## Hf$_3$N$_4$Ti in C2/m, #12, biaxially strained by -0.75% in the (010) plane
PBE results
unit-cell edge length a: 10.42 Å
length of lattice vector b: 3.192 Å
c-axis lattice parameter: 5.464 Å
volumetric mass density: 11.86 g cm⁻³
mean NN distance: 2.208 Å
distance from hafnium to the closest atom in its first coordination shell: 2.199 Å

## Mg4Zn3O7 in R-3m, +2.4% biaxial strain in the (0001) plane
r2SCAN results
unit-cell edge length a: 3.065 Å
c-axis lattice parameter: 50.67 Å
volumetric mass density: 4.900 g cm⁻³
mean NN distance: 2.137 Å
distance from magnesium to the closest atom in its first coordination shell: 2.123 Å
d$_{max}$ from Mg to its first coordination shell: 2.139 Å

## C$_3$GeSi$_4$ in Pmm2, #25
rev-vdW-DF2 results
unit-cell edge length a: 2.834 Å
length of lattice vector b: 3.037 Å
c-axis lattice parameter: 12.84 Å
volumetric mass density: 3.321 g cm⁻³
mean NN distance: 1.972 Å

## LaYSc2O6 in I-42m
PBEsol results
unit-cell edge length a: 5.588 Å
c-axis lattice parameter: 8.012 Å
volumetric mass density: 5.492 g cm⁻³
mean NN distance: 2.115 Å
distance from oxygen to the closest atom in its first coordination shell: 2.003 Å
d$_{max}$ from O to its first coordination shell: 2.079 Å

## MoS$_8$W$_3$ in Pmm2, #25, biaxially strained by -0.8% in the (010) plane
PBE+D3(BJ) results
unit-cell edge length a: 3.128 Å
length of lattice vector b: 12.16 Å
c-axis lattice parameter: 5.418 Å
volumetric mass density: 7.282 g cm⁻³
mean NN distance: 2.400 Å
distance from tungsten to the closest atom in its first coordination shell: 2.395 Å

## AlAs$_2$I$_2$Ta in Pm, #6, under an applied pressure of 1 GPa
PBE+D3(BJ) results
unit-cell edge length a: 6.057 Å
length of lattice vector b: 3.692 Å
c-axis lattice parameter: 6.651 Å
volumetric mass density: 6.835 g cm⁻³
mean NN distance: 2.634 Å
⟨d$_{NN}$⟩ (Al site, 3-fold coordination): 2.533 Å

## NbO$_{10}$Ta$_2$V in Pm, #6, biaxially strained by +2% in the (100) plane
r2SCAN results
unit-cell edge length a: 3.878 Å
length of lattice vector b: 3.856 Å
c-axis lattice parameter: 12.95 Å
volumetric mass density: 5.707 g cm⁻³
mean NN distance: 1.858 Å
distance from vanadium to the closest atom in its first coordination shell: 1.607 Å

## Au$_2$Ba$_3$ in R-3, #148, under an applied pressure of 1 GPa
PBEsol results
unit-cell edge length a: 9.803 Å
c-axis lattice parameter: 18.66 Å
volumetric mass density: 7.754 g cm⁻³
mean NN distance: 3.271 Å
distance from barium to the closest atom in its first coordination shell: 3.244 Å
d$_{max}$ from Ba to its first coordination shell: 3.913 Å

## MoReS$_4$ in Cm, #8, under uniaxial strain of +1.2% in the [010] direction
PBE+D3(BJ) results
unit-cell edge length a: 12.10 Å
length of lattice vector b: 3.156 Å
c-axis lattice parameter: 5.446 Å
volumetric mass density: 6.630 g cm⁻³
mean NN distance: 2.386 Å
distance from sulfur to the closest atom in its first coordination shell: 2.367 Å

## CdLi$_6$Zn in R-3m, #166
PBEsol results
unit-cell edge length a: 4.558 Å
c-axis lattice parameter: 22.32 Å
volumetric mass density: 2.722 g cm⁻³
mean NN distance: 2.747 Å
distance from lithium to the closest atom in its first coordination shell: 2.708 Å
d$_{max}$ from Li to its first coordination shell: 3.251 Å

## As$_7$Cr$_{12}$Lu$_2$ in Pm, #6
PBE results
unit-cell edge length a: 9.729 Å
length of lattice vector b: 3.798 Å
c-axis lattice parameter: 9.776 Å
lattice angle β of the conventional cell: 119.5 degrees

## SnSi5Ge6 in P3m1, -3% biaxial strain in the (0001) plane
r2SCAN results
unit-cell edge length a: 3.853 Å
c-axis lattice parameter: 19.98 Å
volumetric mass density: 4.493 g cm⁻³
mean NN distance: 2.387 Å
distance from tin to the closest atom in its first coordination shell: 2.511 Å
d$_{max}$ from Sn to its first coordination shell: 2.626 Å

## AgAs$_4$Co in P2$_1$/c, #14
PBE results
unit-cell edge length a: 6.041 Å
length of lattice vector b: 5.995 Å
c-axis lattice parameter: 5.988 Å
volumetric mass density: 7.144 g cm⁻³
mean NN distance: 2.398 Å
lattice angle β of the conventional cell: 90.28 degrees

## Zr3Si3N8 in P-6, +0.8% biaxial strain in the (0001) plane
PBE results
unit-cell edge length a: 8.466 Å
c-axis lattice parameter: 3.159 Å
volumetric mass density: 3.980 g cm⁻³
mean NN distance: 1.850 Å
distance from zirconium to the closest atom in its first coordination shell: 2.014 Å
d$_{max}$ from Zr to its first coordination shell: 2.130 Å

## Ba$_2$HfO$_6$Ru in P4/mmm, #123, biaxially strained by -1.6% in the (001) plane
r2SCAN results
remark: not the ground state
unit-cell edge length a: 4.028 Å
c-axis lattice parameter: 8.276 Å
volumetric mass density: 8.039 g cm⁻³
mean NN distance: 2.185 Å
distance from barium to the closest atom in its first coordination shell: 2.849 Å
d$_{max}$ from Ba to its first coordination shell: 2.926 Å

## GeO$_8$Si$_2$Zr in P3, #143
r2SCAN results
unit-cell edge length a: 5.278 Å
c-axis lattice parameter: 9.294 Å
volumetric mass density: 2.577 g cm⁻³
mean NN distance: 1.653 Å
distance from zirconium to the closest atom in its first coordination shell: 1.949 Å
d$_{max}$ from Zr to its first coordination shell: 1.963 Å